DFT results

When a (110)-oriented surface of Pd2Sc3 [#123] (9.2 Å thin film) is calculated with LDA, the work function is 3.07 eV.
When Au8Sn [I4/mmm] is calculated with SevenNet-l3i5 (machine-learned potential), the energy of formation is -0.03 eV per atom.